First-principles data

the learned potential PET-OMATPES, at its own relaxed structure and not DFT's predicts that ZnMn4O8 (P3m1) has a volume in a learned potential, at its own relaxed structure of 10.48 Å³ per atom, a formation energy in a learned potential, at its own relaxed structures of -1.894 eV per atom and an energy above rivals in a learned potential, at its own relaxed structures of 113 meV per atom.